First-principles data

ZrSi (Cmcm, orthorhombic), 0.2 at% Si above stoichiometry by r2SCAN + transition-state theory with r2SCAN vibrations (remark: this method missed its lab check on diffusion in compounds; a lower path may exist) -> diffusion activation energy Q of Zr along [100] for net transport, not tracer diffusion, at 300 °C 3.15 eV, log₁₀ of the a-axis Zr diffusivity for net mass transport (not the tracer diffusivity) in cm²/s at 100 °C -47.9, log₁₀ of the a-axis Zr diffusivity for net mass transport (not the tracer diffusivity) in cm²/s at 300 °C -33.1, log₁₀ of the a-axis Zr diffusivity for net mass transport (not the tracer diffusivity) in cm²/s at 400 °C -28.9, pre-exponential factor of the net-transport (not tracer) diffusion coefficient of Zr along a 4e-06 cm²/s, ΔV* for Zr diffusion ∥ a (net transport, not tracer) 1.04 atomic volumes
the third intermediate in the aqueous cleavage of the Si-N bond of Si(NH2)(OH)2-N(SiH3)2 (a cluster model of silicon nitride) by water (helped by H3PO4), 3 further explicit waters, etchant at 1 mol/L, associative path; at this point: adduct by ωB97M-V/SMD//B3LYP-D4 -> Wiberg bond order between the central Si and the leaving N 0.41, intrinsic atomic orbital partial charge on the central silicon atom 1.83 e, IAO atomic charge on the departing N atom -1.10 e
amorphous-phase GeS2, one He atom, lowest-energy site in one cell, centered 3.11 Å from the nearest atom of the pristine glass, shortest contact He–S 3.15 Å by r2SCAN on r2SCAN+rVV10 geometries (remark: not checked against measurements; a learned potential made the glass) -> insertion energy (from the gas phase, negative when bound) 0.04 eV
amorphous HfO2 with 6.7 OH per nm², reaction Hf(NMe2)4 → HfC8H24N4(H)* (in which the surface's O-H bond parts, with what it took from the surface in brackets; Hf(NMe2)4 = tetrakis(dimethylamido)hafnium) at a full inhibitor layer of methanesulfonic acid (bound by MeSO3H + OH* → CH3SO3* + H2O; 4.2 per nm²), less one molecule per cell,, 1.19 nm² cell by ωB97M-V//r2SCAN+rVV10 (remark: not checked against measurements; one patch of a glass that a learned potential made; the reference layer relaxed to a lower form) -> energy of the adsorbed products relative to the separated reactants -1.50 eV
4H-SiC, interstitial Co (Co(i)), 4H host, spin-1 center in the +1 charge state, close to C_3v symmetry by DD-PBE0 on HSE06 geometries -> sum of C atomic spin populations 0.23 electrons, sum of Co atomic spin populations 1.62 electrons, sum of Si atomic spin populations 0.15 electrons
2H-stacked MoSe2 (P63/mmc) in which tantalum substitutes for 3.12% of the molybdenum atoms (impurity density 5.0×10²⁰ cm⁻³), layered bulk, neutral dopants in a periodic supercell, undoped r2SCAN+rVV10 lattice parameters, without SOC by LAK on r2SCAN+rVV10 geometries (remark: not checked against measurements) -> Fermi velocity relative to that of the undoped band, corrected for supercell zone folding 0.96, spectral weight of the unfolded band at the Fermi surface 76 %, Ta band character at EF 5.1 %, Fermi-surface band character from the original atom on the dopant site, before substitution 2.2 %
Rh adatom on bare InAs(110) by HSE06//r2SCAN+rVV10 (remark: the same calculation in r2SCAN+rVV10 missed its lab check on barriers; the adatom is metastable, as it's lower once it enters or rearranges the surface; it lies within the top layers, so is no ordinary adatom) -> hopping barrier along the easiest diffusion direction 0.497 eV, Ed (hopping, second easiest direction) 1.204 eV
adsorbate-free W(100), one impact of a neutral 8 eV He atom, incident along the normal, on a line that passes 0.77 Å from W at the top and 1.23 Å from W 1.5 Å below the top, slab at 0 K by r2SCAN molecular dynamics (remark: not checked against measurements; one trajectory, not a mean) -> final kinetic energy of the scattered He atom 7.64 eV, kinetic energy of reflected helium normalised to its impact energy (E/E0) 95.5 %, exit angle of the scattered He from the surface normal 59 °, change in flight direction of the He projectile on reflection 121 °
rhombohedral Sb2Te3, interstitial Cr (Cr(i)) by DD-RSH-CAM (remark: an unsure finite-size correction; a lower state may be missing; spin-orbit coupling matters here, and is left out; less sure for a partly filled d or f shell; a charge may not be stable; this method missed its lab check) -> (+/2+) defect level above the top of the valence band 0.14 eV, (+/2+) defect level below the bottom of the conduction band 0.14 eV
zincite (ZnO), interstitial N (N(i)), charge +1, spin 1, about Cs symmetry, nucleus: O with 4 Zn at 1.92 to 1.98 Å, 2.95 Å from the atom with the most spin, mean of 2 alike by r2SCAN on HSE06 geometries (remark: in a test radical the isotropic part was over 25% off the all-electron value) -> isotropic ¹⁷O hyperfine constant A_iso -5.87 MHz, uniaxial hyperfine constant b of the oxygen-17 nucleus (A∥ = a + 2b) -2.50 MHz
amorphous 4:1:1 indium-gallium-zinc oxide, O atom (bonded to 4 In; 3.17 Å from the defect) at interstitial H (charge -1; as a hydroxyl; nearest metals In at 2.3 Å, Zn at 2.4 Å, In at 2.6 Å, In at 2.7 Å and In at 3.4 Å) by HSE06 on r2SCAN geometries (remark: such values missed their lab check; a learned potential made the glass; it may ionize in a larger cell; metals trap two of the electrons, and in HSE06 such forms are almost never as stable as charge +1; includes a lasting rearrangement of the glass) -> ¹⁷O QCC (C_Q) 2.19 MHz
gaseous Mo(NH2)3, name: triamidomolybdenum by CCSD(T)//ωB97X-D3(BJ) (remark: not checked against measurements; spin-contaminated) -> electron affinity (adiabatic) 0.38 eV, vertical detachment energy of the anion 0.34 eV
wurtzite GaN (P63mc, hexagonal), Ni replacing Ga (NiGa), charge -1, spin 1, about C1 symmetry, nucleus: N with 3 Ga at 1.90 to 1.92 Å and 1 Ni at 2.01 Å, 2.01 Å from the atom with the most spin, the higher in isotropic coupling's size of 2 such by HSE06 -> ¹⁴N isotropic hyperfine coupling constant 8.43 MHz, dipolar hyperfine coupling T of ¹⁴N (A∥ = A_iso + 2T) 1.76 MHz, ¹⁴N nuclear quadrupole coupling constant -0.82 MHz, asymmetry parameter η 0.28, Voronoi atomic spin population ρ 0.063 electrons, Ns↑ − Ns↓ in the atom's PAW sphere 0.006 electrons
the gas-phase ion-pair formation e⁻ + MoCl4(OH) → MoCl4⁺ + OH⁻ + e⁻ by r2SCAN-D4//ωB97X-D3(BJ) (remark: not checked against measurements) -> thermodynamic threshold energy at 0 K 9.65 eV
perovskite SrTiO3, (001) film at +2% biaxial strain, space group Ima2 by r2SCAN+rVV10 (remark: not checked against measurements) -> fraction of O character at the top of the valence band 0.98, normalised weight w_Ti at the conduction band edge 0.92, normalised weight w_O at the conduction band edge 0.05
Pt (Fm-3m, cubic), intrinsic-type stacking fault on the (111) plane, in-plane biaxial strain of +2% (positive = tensile) by r²SCAN (remark: rough) -> normal displacement across the fault (positive for expansion) 0.07 Å
reaction of adsorbed CH with adsorbed O to form adsorbed OH and adsorbed C on Ir(111) by rev-vdW-DF2 (remark: not checked against measurements) -> reaction energy at infinite separation of the adsorbed species 0.73 eV
interstitial B at the tetragonal WSi2(110)/Si-terminated 3C-SiC(111) coincidence interface, one impurity atom per 0.71 nm², near-coincidence match of 4:9 surface cells, in-plane rotation 0.2°, misfit accommodated by straining SiC -1.7% and -2.5% by RPBE (remark: not checked against measurements; an idealized interface, with no sites tried inside the SiC) -> lowest segregation energy relative to an interstitial site in bulk WSi2 (negative = favored) -2.35 eV
Ge_In near the a-Al2O3/a-In3GaZn2O8 interface, z = 2.3 Å into amorphous In3GaZn2O8, with z = 0 at interface 1 by r²SCAN (remark: one site in one model; shallow levels aren't counted) -> lowest-formation-energy charge state across the whole amorphous In3GaZn2O8 band gap 1 e
the reaction HCO* → CH* + O* on Mo/Si-terminated tetragonal MoSi2(110) by RPBE//rev-vdW-DF2 -> forward barrier Ea,fwd, referenced to the adsorbed reactant 0.48 eV
Cu(111) (clean surface), reaction iPrOH → C3H7O* + H* (by C-H scission; iPrOH = isopropanol), 0.88 nm² periodic slab model by r2SCAN+rVV10 (remark: this method missed its lab check on barriers; a structure isn't fully relaxed) -> transition-state energy relative to the adsorbed state 1.33 eV, transition-state energy relative to the separated reactants 0.62 eV
gas-phase electron-impact dissociative ionization MoO(NH2) + e⁻ → O⁺ + Mo(NH2) + 2e⁻ by r2SCAN-D4//ωB97X-D3(BJ) (remark: not checked against measurements; a structure keeps a stray imaginary mode) -> thermodynamic threshold energy at 0 K 20.32 eV
gas-phase dipolar dissociation e⁻ + GaH3(OH2) → GaH3⁻ + H2O⁺ + e⁻ by r2SCAN-D4//ωB97X-D3(BJ) (remark: not checked against measurements) -> thermodynamic threshold energy at 0 K 12.42 eV
gas-phase reaction WOF4(NHMe2) → WOF4 + HNMe2 by a collision-limit estimate on ωB97M(2)//PBE0-D3(BJ) (remark: not checked against measurements) -> log₁₀ of the upper-bound high-pressure-limit rate coefficient in s⁻¹ at 200 °C 4.7, log₁₀ of the upper-bound high-pressure-limit rate coefficient in s⁻¹ at 300 °C 7.1, log₁₀ of the upper-bound high-pressure-limit rate coefficient in s⁻¹ at 400 °C 8.7